Calculated properties

Within PET-OMAD-S (machine-learned potential), BaAs3 (space group C2/m) (+1.6% biaxial strain in the (001) plane) is found to have a lowest optical phonon at the zone centre (negative if imaginary) of 44.51 cm⁻¹.